HSE06@PBE run on MoTe2 (molybdenum ditelluride), sheet, uniaxial strain of +4.5% in the sheet plane, transverse to the shortest primitive vector, no Poisson relaxation finished: conduction band minimum below the vacuum level = 3.55 eV
mBJ run on Bi1 Fe1 O6 Pb1 Ti1 (space group Imm2), ε_biax = +3% in the (001) plane finished: largest single-site spin moment (m_max) = 4.058 μ_B
PBE+D3(BJ) run on La1 Te6 Y1 (space group Amm2), ε_biax = -1% in the (001) plane finished: DOS within ~0.2 eV of EF = 0.227 states/eV per atom, energy relative to the unstrained structure = 2.647 meV per atom, average in-plane normal stress (+ tensile, − compressive) = -1.578 GPa
SevenNet-0 (machine-learned potential) run on Ga4 In1 N5 (space group R3m) finished: softest optical mode frequency at q = 0 (negative if unstable) = 67.49 cm^-1
MS2 run on rock-salt lanthanum phosphide (space group Fm-3m) (remark: doubtful) finished: DOS within ~0.2 eV of EF = 0.049 states/eV per atom
DFT-PBEsol run on Co1 Ni1 Ru2 (space group P-6m2), in the Ru2PtNi lattice finished: direction-averaged ρλ = 6.779 10⁻¹⁶ Ω m², ab-plane ρ × λ = 5.604 10⁻¹⁶ Ω m², ρ × λ parallel to the c axis = 11.67 10⁻¹⁶ Ω m²
MS2 run on zinc-blende GaAs (space group F-43m), on the lattice of AlAs finished: calculated band gap = 0.86 eV [experiment: unstrained GaAs (zincblende, F-43m): band gap 1.4 eV]
DFT-PBEsol run on As1 Br6 Cs2 Rb1 (space group Fm-3m), under biaxial strain of +1.5% in the (001) plane, other dimensions fixed finished: average electron effective mass = 0.47 m0